{"compound": "rhombohedral Au2Nb4N3", "space_group": "R-3m, no. 166", "method": "DFT (r2SCAN)", "K0 [GPa]": 241}
{"compound": "AlCr2VO6", "space_group": "R3", "method": "DFT (r2SCAN)", "K0 [GPa]": 238}
{"compound": "AgBe4VO7", "space_group": "P63mc", "method": "DFT (r2SCAN)", "K0 [GPa]": 216}
{"compound": "monoclinic YBiAl2O6", "space_group": "P2_1/m, no. 11", "method": "DFT (r2SCAN)", "K0 [GPa]": 199}
{"compound": "rhombohedral Y2Zr2N3", "space_group": "R-3m, no. 166", "method": "DFT (r2SCAN)", "K0 [GPa]": 144}
{"compound": "triclinic Ba3O(TeO3)2", "space_group": "P-1, no. 2", "method": "DFT (r2SCAN)", "K0 [GPa]": 35}
{"compound": "wurtzite-derived Mg2SbN3", "method": "r2SCAN+rVV10", "K0 [GPa]": 127}
{"compound": "monoclinic Sc5O2", "space_group": "C2/c, no. 15", "method": "DFT (r2SCAN)", "K0 [GPa]": 102}
{"compound": "orthorhombic LaScPd", "space_group": "Amm2, no. 38", "method": "DFT (r2SCAN)", "K0 [GPa]": 62}
{"compound": "orthorhombic BaNiO2", "space_group": "Pnma, no. 62", "method": "DFT (r2SCAN)", "K0 [GPa]": 84}
{"compound": "tetragonal ordered TiRu2Sn0.5Ge0.5", "space_group": "I4_1/amd, no. 141", "method": "DFT (r2SCAN)", "K0 [GPa]": 236}
{"compound": "hexagonal Nb5Ge4", "space_group": "P6_3/mcm, no. 193", "method": "DFT (r2SCAN)", "K0 [GPa]": 182}